Computed values

crystal  system  functional  remark  result
clean Si(001)-2×1  band of the umbrella of SiH3 bonded to Ge (one mode per cell) at the reacting site after the step SiH4(g) → SiH3* + H* (at neighbouring atoms of two dimers in one row (bare Si and bare Ge)), 2.4 nm² cell  rev-vdW-DF2  the product may have lower forms  ν̃_harm 821 cm-1
β-Si3N4(0001) with NH2 and NH coverages of 6.0 and 6.0 nm⁻²  band of the umbrella of CH3 bonded to Si (one mode per cell) at the reacting site after the step N-H* + SiMe2(NMe2)2 → N-SiMe(NMe2)2* + CH4, in-plane cell area of 1.5 nm²  r²SCAN+rVV10  such values missed their lab check in r2SCAN+rVV10; the product may have lower forms  ν̃_harm 1264 cm-1; harmonic freq. (deuterated, H → D) 998 cm-1
OH-terminated amorphous SiO2 (4.1 OH nm⁻²)  band of the rock of CH2 bonded to C and N (mixed with the rock of CH3 bonded to C; rock of CH3 bonded to N; the higher in wavenumber of 2 such; 2 modes per cell) at the reacting site before the step O-H* + O-Hf(NEtMe)3* → (O)2Hf(NEtMe)2* + HNEtMe (earlier: Hf(NEtMe)4 binds at O-H and loses NEtMe as HNEtMe), in-plane cell area of 1.5 nm²  r²SCAN+rVV10  such values missed their lab check in r2SCAN+rVV10; one small patch, and a learned potential made the glass  intensity-weighted mean harmonic frequency 1165 cm-1
hydroxylated monoclinic HfO2(-111) slab carrying 2.3 bridging and 2.3 terminal OH groups per square nanometer  band of the bend of OH bonded to two Hf (the lower in wavenumber of 2 such; 2 modes per cell) at the reacting site before the step O-H* + WF6 → O-WF5* + HF, in-plane cell area of 1.3 nm²  PBEsol  such values missed their lab check in r2SCAN+rVV10  intensity-weighted mean harmonic frequency 1015 cm-1